Calculated properties

- Y₄SeS₅ (space group Cm): DFT-LDA (remark: doubtful: it includes the strain energy of another functional's geometry) energy relative to the composition-weighted average of Y₂Se₃ and Y₂S₃ in their C2/m forms -1.735 meV atom⁻¹